First-principles data

According to HSE, O on C's site near the interface of nitrided SiO2 on the polar faces of 4H-SiC (0.9 Å into 4H-SiC from interface 1, Si face (0001) of 4H-SiC against nitrided SiO2) (remark: one site in one model; this method missed its lab check) has an ε(+2/+1) − E_VBM, 4H-SiC of 1.84 eV and an ε(+1/0) − E_VBM, 4H-SiC of 2.03 eV.